1. phosphorus impurity at the Σ5 (310)[001] symmetric tilt boundary in fcc copper, 1.24 solute atoms per nm²: r2SCAN (remark: this method missed its lab check) segregation energy from its most stable site in bulk Cu (negative if bound) (most stable site) -0.76 eV